rev-vdW-DF2 gives Sb2ScBiSe3Te3 in Pm, monoclinic a heat of formation of -0.56 eV per atom.
r²SCAN predicts that NiRh8 in I4/mmm, tetragonal has a heat of formation of 0.03 eV per atom.
HSE gives IrNaS2 in P-3m1, trigonal a heat of formation of -0.89 eV per atom.
N12 gives Ga4GeSb2Te in I-42m, tetragonal (remark: doubtful: it includes the strain energy of another functional's geometry) a heat of formation of -0.15 eV per atom.
TM predicts that GaCuPdBa in R3m, rhombohedral (remark: doubtful: it includes the strain energy of another functional's geometry) has a heat of formation of -0.39 eV per atom.
rVV10 predicts that a sheet of Ga3In3SSe5 in Cm, monoclinic (1 layer) has a heat of formation of -0.46 eV per atom.
MACE-MPA-0 (machine-learned potential) gives Rb2LiTiCl6 in P-3m1 a heat of formation of -1.95 eV per atom.
r2SCAN+D3(BJ) predicts that Pt4ZrS5Se5 in Cm, monoclinic has a heat of formation of -0.71 eV per atom.
r²SCAN gives SrGe2O5 in P-1, triclinic a heat of formation of -2.29 eV per atom.
GGA-PBEsol gives InYSe3 in P21/m, monoclinic a heat of formation of -1.17 eV per atom.
PBEsol+D3 gives AuAgLa4Li2O4Se4 in I-42m, tetragonal (remark: doubtful: it includes the strain energy of another functional's geometry) a heat of formation of -2.31 eV per atom.
r²SCAN predicts that TaIrO4 in C2/m has a heat of formation of -1.97 eV per atom.